{"formula": "amorphous Hf0.9Sc0.1O1.95 on GaN", "xc": "r2SCAN with hybrid band edges", "remark": "a learned potential made the glass", "VBO (GaN − Hf₀.₉Sc₀.₁O₁.₉₅) [eV]": 1.171}
{"formula": "interface between ScGa and zinc oxide (101̄0)", "xc": "DFT-r2SCAN", "energy per unit interface area [J/m^2]": -3.56}
{"formula": "R3c BBO(112̄0)/P6₃/mmc lanthanum fluoride selenide (0001) heterojunction", "xc": "r2SCAN+rVV10 with HSE06 band edges", "VBO (BaB₂O₄ − LaSeF) [eV]": -2.69, "CBO (BaB₂O₄ − LaSeF) [eV]": 1.58}
{"formula": "P2/c ZnWO4(010) on P63mc CdBr2(0001) [4H polytype]", "xc": "r2SCAN+rVV10 with HSE06 band edges", "VBO (ZnWO₄ − CdBr₂) [eV]": -0.42, "CBO (ZnWO₄ − CdBr₂) [eV]": 0.04}